Computed values

At the r2SCAN meta-GGA level, the (211) surface of YOsIr (space group Amm2) shows a surface energy of 2.05 J/m².
According to r2SCAN meta-GGA, the (010) surface of Hf7AsO16 (space group P1) (remark: may be polar) has a surface energy of 1.44 J/m².
At the r2SCAN meta-GGA level, the (100) surface of HfZr3CN3 (space group Pm-3m) shows a surface energy of 1.58 J/m².
According to r2SCAN meta-GGA, the (101) surface of KAcSiO4 (space group Pnma) has a surface energy of 0.85 J/m².
At the r2SCAN meta-GGA level, the (130) surface of CsZnScTe3 (space group Cmcm) shows a surface energy of 0.25 J/m².
At the r2SCAN meta-GGA level, the (02-21) surface of LuAg4Sc3S8 (space group R3m) shows a surface energy of 0.56 J/m².
At the r2SCAN meta-GGA level, the (0001) surface of Nb2Mo3Ni7P11S2 (space group P3m1) (spin-paired calculation) shows a surface energy of 0.05 J/m².
According to r2SCAN meta-GGA, the (11-1) surface of Li4Ca3Si2N6 (space group P-1) has a surface energy of 0.74 J/m².
According to r2SCAN meta-GGA, the (010) surface of SrLaO2(O2) (space group Cm) has a surface energy of 0.75 J/m².
According to r2SCAN meta-GGA, the (112) surface of WReCo2P2 (space group Pmn21) has a surface energy of 2.04 J/m².
According to r2SCAN meta-GGA, the (221) surface of Fe3RuPd12 (space group P4/mmm) has a surface energy of 1.63 J/m².
According to r2SCAN meta-GGA, the (10-2) surface of NiScO3 (space group P21/c) has a surface energy of 1.61 J/m².
According to DFT (PBEsol), the (100) surface of HfZn (space group Cmcm) has a surface energy of 1.95 J/m².
At the r2SCAN meta-GGA level, the (11-24) surface of BeWO4 (space group P6422) (remark: perhaps lowered by a distortion) shows a surface energy of 0.50 J/m².
At the r2SCAN meta-GGA level, the (103) surface of CdZnF4 (space group I41/a) shows a surface energy of 0.60 J/m².
At the r2SCAN meta-GGA level, the (01-12) surface of VSeS (space group R3m) shows a surface energy of 0.22 J/m².